Calculated properties

Formula & Symmetry & System & Theory & Remark & Isotropic ⁹¹Zr HFCC [MHz] \\
\hline
HfZrO4 & Pc & W on Hf's site next to interstitial O, polar orthorhombic phase, Hf and Zr in alternate (001) planes, charge +1, spin 1/2, about C1 symmetry, nucleus: Zr with 8 O at 2.13 to 2.46 Å, 4.4 Å from the atom with the most spin & r²SCAN on HSE06 geometries & hardly checked against measurements for such a metal; this charge is never the stable one; the isotropic part is numerically unsure by about 3 MHz; the isotropic part lacks core polarization; in a test radical the isotropic part was over 25% off the all-electron value & 1.31 \\
monoclinic ZrO2 & P21/c & Si on Zr's site next to a vacancy of O, charge +1, spin 1/2, on the O site with 3 Zr at a mean 2.09 Å, about C1 symmetry, nucleus: Zr with 6 O at 2.04 to 2.35 Å, 3.82 Å from the atom with the most spin & PBEsol on HSE06 geometries & hardly checked against measurements for such a metal; this charge is never the stable one; much of the isotropic part may be the PAW potential's error; the isotropic part is numerically unsure by about 3 MHz; the orbital term is left out, and may be large; the isotropic part lacks core polarization & -131 \\
ZrSiO4 & I41/amd & F on O's site, charge 0, spin 1/2, about Cs symmetry, nucleus: Zr with 8 O at 2.12 to 2.31 Å, 3.63 Å from the atom with the most spin & r²SCAN on HSE06 geometries & hardly checked against measurements for such a metal; this charge is never the stable one; much of the isotropic part may be the PAW potential's error; the isotropic part is numerically unsure by about 3 MHz; the orbital term is left out, and may be large; the isotropic part lacks core polarization; in a test radical the isotropic part was over 25% off the all-electron value & -9.41 \\